First-principles data

gas-phase reaction vtms → SiH(CH3)3 + C2H2, vtms: vinyltrimethylsilane, SiC5H12
functional: ωB97M(2)//PBE0-D3(BJ)
remark: not checked against measurements
298 K enthalpy of reaction: 176.7 kJ mol⁻¹

the gas-phase ligand exchange Co(CH2CHCH2)(CO)3 + Si2H6 → CoH(CO)3 + CH2CHCH2SiH2SiH3
functional: CCSD(T)//ωB97X-D3(BJ)
remark: not checked against measurements; a large T1 diagnostic
H(products) − H(reactants) at 298 K: 103.1 kJ mol⁻¹

gas-phase reaction HCl + SiH(OSiH3)3 → H2 + SiCl(OSiH3)3, second reactant: a molecular model of a hydride; surface modeled: silica
functional: PW6B95-D3(BJ)//ωB97X-D3(BJ)
remark: not checked against measurements
H(products) − H(reactants) at 298 K: -91.5 kJ mol⁻¹

gas-phase reaction HMe-amd → CH3NC(CH3)NH + CH3, HMe-amd: N,N'-dimethylacetamidine
functional: RPBE//PBE0-D3(BJ)
remark: not checked against measurements
298 K enthalpy of reaction: 285.3 kJ mol⁻¹

gas-phase reaction HN(CH3)2 + Si(OH)3(Si(OH)3) → SiH(OH)3 + Si(OH)3(N(CH3)2), second reactant: a molecular model of an oxygen vacancy, which is an Si-Si bond; surface modeled: silica
functional: r2SCAN-D4//ωB97X-D3(BJ)
remark: not checked against measurements
H(products) − H(reactants) at 298 K: -89.3 kJ mol⁻¹

gas-phase reaction Lu(OMe)3 → LuH(OMe)2 + HCHO
functional: r2SCAN-D4//PBE0-D3(BJ)
remark: not checked against measurements
molar enthalpy of reaction, Δ_rH_m, at 298 K: 262.5 kJ mol⁻¹

the gas-phase reaction GeCl3(NEtMe) → GeHCl3 + MeN=CHMe
functional: PBE0-D3(BJ)
remark: not checked against measurements
molar enthalpy of reaction, Δ_rH_m, at 298 K: 104.5 kJ mol⁻¹
ΔS(298 K, 1 bar) for the reaction: 166 J/(mol K)

gas-phase ligand exchange Cu(iPr-amd) + SiH2Cl2 → CuCl + SiH2ClN(C(CH3)(NCH(CH3)2))(CH(CH3)2), iPr-amd: N,N'-diisopropylacetamidinate
functional: ωB97M-V//ωB97X-D3(BJ)
remark: not checked against measurements
H(products) − H(reactants) at 298 K: -51.5 kJ mol⁻¹
free enthalpy of reaction ΔrG at 100 °C and 1 bar: -43.0 kJ mol⁻¹
free enthalpy of reaction ΔrG at 200 °C and 1 bar: -40.8 kJ mol⁻¹
free enthalpy of reaction ΔrG at 300 °C and 1 bar: -38.6 kJ mol⁻¹
free enthalpy of reaction ΔrG at 400 °C and 1 bar: -36.4 kJ mol⁻¹